DFT results

Q: What does r2SCAN+rVV10 give for Tl2CN2 in P-1?
A: The incompressibility is 20 GPa.

Task: estimate the r2SCAN+U result for Mn3Cr2Sn(PO4)6 in P1.
Answer: incompressibility 141 GPa

Task: estimate the r2SCAN meta-GGA result for CuTaO3F in P-1.
Answer: incompressibility 96 GPa

Q: What does r2SCAN+rVV10 give for Ba2CdP2 in Cmc21?
A: The incompressibility is 43 GPa.

Task: estimate the r2SCAN meta-GGA result for Zr2Zn2C in R-3m.
Answer: incompressibility 100 GPa

Q: What does r2SCAN meta-GGA give for AcSc(BO3)2 in R-3?
A: The incompressibility is 135 GPa.

Task: estimate the r2SCAN meta-GGA result for CaAuAl2 in Cmcm.
Answer: incompressibility 71 GPa

Task: estimate the r2SCAN meta-GGA result for Sc9Sn3C2 in P-3m1.
Answer: incompressibility 89 GPa